Calculated properties

r2SCAN gives interstitial H in non-crystalline In-Si oxide of metal ratio In:Si = 5:1 (total charge -1, r(In–H) = 1.77 Å, r(H···O) = 2.62 Å to the nearest O) (remark: a learned potential made the glass; this method's wavenumbers just missed their lab check) a highest hydrogen mode frequency, harmonic of 1613 cm⁻¹ and a H Bader charge of -0.42 e. r2SCAN gives interstitial H in non-crystalline In-Zn oxide of metal ratio In:Zn = 1:5 (defect charge -1, H bridging two Zn at 1.63 and 1.67 Å, H to nearest O 2.57 Å) (remark: a learned potential made the glass; this method's wavenumbers just missed their lab check) a highest hydrogen mode frequency, harmonic of 1600 cm⁻¹ and a H Bader charge of -0.41 e. r2SCAN gives H at an interstitial site in a-Ga2O3 (total charge -1, r(Ga–H) = 1.59 Å, r(H···O) = 2.52 Å to the nearest O) (remark: a learned potential made the glass; this method's wavenumbers just missed their lab check) a highest hydrogen mode frequency, harmonic of 1758 cm⁻¹ and a H Bader charge of -0.45 e. r2SCAN gives an O vacancy occupied by a single H atom in amorphous In-Ga-Zn-O (In:Ga:Zn = 10:1:1) (defect charge -1, H bridging two In at 1.80 and 2.12 Å, H to nearest O 2.27 Å) (remark: a learned potential made the glass; this method's wavenumbers just missed their lab check) a highest hydrogen mode frequency, harmonic of 1664 cm⁻¹ and a H Bader charge of -0.45 e. r2SCAN gives interstitial H in amorphous In-Zn oxide (In:Zn = 1:1) (charge -1, with H bonded to Zn at 1.68 Å, In at 1.79 Å, and 2.44 Å from the nearest O) (remark: a learned potential made the glass; this method's wavenumbers just missed their lab check) a highest hydrogen mode frequency, harmonic of 1891 cm⁻¹ and a H Bader charge of -0.43 e. r2SCAN gives an O vacancy capturing one H in amorphous In-Ga-O (In:Ga = 1:1) (total charge -1, r(In–H) = 1.74 Å, r(H···O) = 2.60 Å to the nearest O) (remark: a learned potential made the glass; this method's wavenumbers just missed their lab check) a highest hydrogen mode frequency, harmonic of 1690 cm⁻¹ and a H Bader charge of -0.39 e. r2SCAN predicts that interstitial hydrogen in amorphous indium gallium zinc oxide (In:Ga:Zn = 3:1:1) (defect charge -1, H bridging two In at 1.86 and 1.93 Å, H to nearest O 2.51 Å) (remark: a learned potential made the glass; this method's wavenumbers just missed their lab check) has a highest hydrogen mode frequency, harmonic of 1442 cm⁻¹ and a H Bader charge of -0.43 e. r2SCAN predicts that an O vacancy capturing one H in amorphous Ga-Zn-O (Ga:Zn = 2:1) (defect charge -1, H bridging two Ga at 1.61 and 1.75 Å, H to nearest O 2.57 Å) (remark: a learned potential made the glass; this method's wavenumbers just missed their lab check) has a highest hydrogen mode frequency, harmonic of 1884 cm⁻¹ and a H Bader charge of -0.47 e.